Compound	Symmetry	Functional	Result
orthorhombic TiMo2Si6	No. 21	r²SCAN	N(E) within ~0.2 eV of E_F 0.336 states/eV per atom
orthorhombic CsRbInBr5	No. 47	r²SCAN	E_f -1.67 eV atom⁻¹